According to PBEsol ΔSCF on r2SCAN+rVV10 geometries, a surface Hf atom (bonded to 5 O and F, and to Cl of the adsorbate; 3.3 Å below the adsorbate-free surface's top heavy atom) beside intact adsorbed AlMe2Cl on am-HfO$_2$ with a surface F concentration of 6.7 at./nm² (coverage = 0.84/nm2) (remark: its lab check passed, but had no case like this; one small patch, and a learned potential made the glass; the surface is metastable, as it has a lower form; its calibration, in a metal, may not carry over; less sure for a transition metal in a compound) has a Hf 4f7/2 binding energy (referenced to the vacuum level of the adsorbate-free surface, calibrated to one measured line) of 22.30 eV.